Computed values

According to DFT (r2SCAN), CuLa$_3$GeS$_7$ in P6$_3$, No. 173 has a single-crystal elastic constant C11 of 114 GPa, a single-crystal elastic constant C12 of 38.2 GPa, a single-crystal elastic constant C13 of 46.2 GPa, a single-crystal elastic constant C33 of 94.0 GPa and a single-crystal elastic constant C44 of 34.7 GPa.
According to DFT (r2SCAN), shortite Na$_2$Ca$_2$C$_3$O$_9$ has a single-crystal elastic constant C11 of 158 GPa, a single-crystal elastic constant C12 of 36.5 GPa, a single-crystal elastic constant C13 of 40.6 GPa, a single-crystal elastic constant C22 of 144 GPa, a single-crystal elastic constant C23 of 42.1 GPa and a single-crystal elastic constant C33 of 89.3 GPa.
According to r2SCAN+U and HSE06, VS$_3$O$_9$ in Cc, No. 9 has a single-crystal elastic constant C44 of 15.0 GPa, a single-crystal elastic constant C55 of 22.2 GPa, a single-crystal elastic constant C66 of 18.0 GPa, a single-crystal elastic constant C15 of 2.7 GPa, a single-crystal elastic constant C25 of 0.3 GPa and a single-crystal elastic constant C35 of -2.4 GPa.
At the DFT (r2SCAN) level, RbGe3NbO9 in P-6c2 shows a single-crystal elastic constant C11 of 114 GPa, a single-crystal elastic constant C12 of 25.6 GPa, a single-crystal elastic constant C13 of 52.5 GPa, a single-crystal elastic constant C33 of 163 GPa and a single-crystal elastic constant C44 of 31.1 GPa.
According to r2SCAN+rVV10 and r2SCAN, BaCaAuBi in F-43m has a single-crystal elastic constant C11 of 79.6 GPa, a single-crystal elastic constant C12 of 20.9 GPa and a single-crystal elastic constant C44 of 5.1 GPa.
According to DFT (r2SCAN), KIO$_2$F$_2$ in Pca2$_1$, No. 29 has a single-crystal elastic constant C11 of 38.8 GPa, a single-crystal elastic constant C12 of 19.1 GPa, a single-crystal elastic constant C13 of 7.5 GPa, a single-crystal elastic constant C22 of 34.2 GPa, a single-crystal elastic constant C23 of 25.4 GPa and a single-crystal elastic constant C33 of 36.7 GPa.
According to DFT (r2SCAN), CdNa$_2$Ge$_2$S$_6$ in Cc, No. 9 has a single-crystal elastic constant C46 of 2.6 GPa.
According to DFT (r2SCAN), SrWON2 in Pca21 has a single-crystal elastic constant C44 of 107 GPa, a single-crystal elastic constant C55 of 104 GPa and a single-crystal elastic constant C66 of 82.5 GPa.
At the r2SCAN+U and HSE06 level, V$_4$FeNiO$_{12}$ in C2, No. 5 shows a single-crystal elastic constant C11 of 116 GPa, a single-crystal elastic constant C12 of 51.1 GPa, a single-crystal elastic constant C13 of 48.1 GPa, a single-crystal elastic constant C22 of 93.5 GPa, a single-crystal elastic constant C23 of 40.4 GPa and a single-crystal elastic constant C33 of 119 GPa.
According to r2SCAN+U and HSE06, doubly ordered perovskite WNiYNaO$_6$ has a single-crystal elastic constant C11 of 241 GPa, a single-crystal elastic constant C12 of 113 GPa, a single-crystal elastic constant C13 of 97.9 GPa, a single-crystal elastic constant C22 of 248 GPa, a single-crystal elastic constant C23 of 103 GPa and a single-crystal elastic constant C33 of 240 GPa.
At the DFT (r2SCAN) level, Zn2WMoN4 in P-6m2 shows a single-crystal elastic constant C11 of 559 GPa, a single-crystal elastic constant C12 of 206 GPa, a single-crystal elastic constant C13 of 130 GPa, a single-crystal elastic constant C33 of 508 GPa and a single-crystal elastic constant C44 of 66.3 GPa.
According to r2SCAN+rVV10 and r2SCAN, AlBS3 in Cmc21 has a single-crystal elastic constant C11 of 202 GPa, a single-crystal elastic constant C12 of 15.0 GPa, a single-crystal elastic constant C13 of 28.1 GPa, a single-crystal elastic constant C22 of 45.0 GPa, a single-crystal elastic constant C23 of 8.7 GPa and a single-crystal elastic constant C33 of 226 GPa.
At the DFT (r2SCAN) level, Ag2BeSnS4 in I-4 shows a single-crystal elastic constant C11 of 88.0 GPa, a single-crystal elastic constant C12 of 58.4 GPa, a single-crystal elastic constant C13 of 57.3 GPa, a single-crystal elastic constant C33 of 77.7 GPa, a single-crystal elastic constant C44 of 23.0 GPa and a single-crystal elastic constant C66 of 32.8 GPa.
According to DFT (r2SCAN), PbBAsO$_5$ in P3$_1$, No. 144 has a single-crystal elastic constant C11 of 139 GPa, a single-crystal elastic constant C12 of 54.9 GPa, a single-crystal elastic constant C13 of 61.8 GPa, a single-crystal elastic constant C33 of 200 GPa, a single-crystal elastic constant C44 of 37.6 GPa and a single-crystal elastic constant C14 of -1.2 GPa.
According to DFT (r2SCAN), GaLiSi in F$\bar{4}$3m, No. 216 has a single-crystal elastic constant C11 of 126 GPa, a single-crystal elastic constant C12 of 37.0 GPa and a single-crystal elastic constant C44 of 64.4 GPa.
At the r2SCAN+rVV10 and r2SCAN level, K6HgSe4 in P63mc shows a single-crystal elastic constant C11 of 39.2 GPa, a single-crystal elastic constant C12 of 19.3 GPa, a single-crystal elastic constant C13 of 15.6 GPa, a single-crystal elastic constant C33 of 22.4 GPa and a single-crystal elastic constant C44 of 9.7 GPa.
At the DFT (r2SCAN) level, Al$_7$YN$_8$ in Cm, No. 8 shows a single-crystal elastic constant C11 of 300 GPa, a single-crystal elastic constant C12 of 123 GPa, a single-crystal elastic constant C13 of 125 GPa, a single-crystal elastic constant C22 of 314 GPa, a single-crystal elastic constant C23 of 126 GPa and a single-crystal elastic constant C33 of 335 GPa.
According to DFT (r2SCAN), RbCdN$_3$O$_6$ in R3, No. 146 has a single-crystal elastic constant C15 of -0.4 GPa.
According to r2SCAN+U and HSE06, WCoCa$_2$O$_6$ in R3, No. 146 has a single-crystal elastic constant C11 of 264 GPa, a single-crystal elastic constant C12 of 134 GPa, a single-crystal elastic constant C13 of 87.5 GPa, a single-crystal elastic constant C33 of 149 GPa, a single-crystal elastic constant C44 of 59.5 GPa and a single-crystal elastic constant C14 of 5.4 GPa.
At the DFT (r2SCAN) level, Na5Nd4Si4O16F in I-4 shows a single-crystal elastic constant C16 of 0.6 GPa.
At the DFT (r2SCAN) level, HfIn$_2$MgO$_6$ in R3, No. 146 shows a single-crystal elastic constant C11 of 294 GPa, a single-crystal elastic constant C12 of 141 GPa, a single-crystal elastic constant C13 of 105 GPa, a single-crystal elastic constant C33 of 236 GPa, a single-crystal elastic constant C44 of 71.4 GPa and a single-crystal elastic constant C14 of 11.2 GPa.
At the DFT (r2SCAN) level, AlAg$_2$BSe$_4$ in I$\bar{4}$, No. 82 shows a single-crystal elastic constant C11 of 94.2 GPa, a single-crystal elastic constant C12 of 57.2 GPa, a single-crystal elastic constant C13 of 58.8 GPa, a single-crystal elastic constant C33 of 79.7 GPa, a single-crystal elastic constant C44 of 15.1 GPa and a single-crystal elastic constant C66 of 30.3 GPa.
At the r2SCAN+rVV10 and r2SCAN level, Ag$_2$BaSiSe$_2$S$_2$ in C2, No. 5 shows a single-crystal elastic constant C46 of -0.4 GPa.
According to DFT (r2SCAN), YNb3(PO4)6 in R3 has a single-crystal elastic constant C11 of 123 GPa, a single-crystal elastic constant C12 of 29.6 GPa, a single-crystal elastic constant C13 of 39.8 GPa, a single-crystal elastic constant C33 of 61.9 GPa, a single-crystal elastic constant C44 of 48.0 GPa and a single-crystal elastic constant C14 of -13.7 GPa.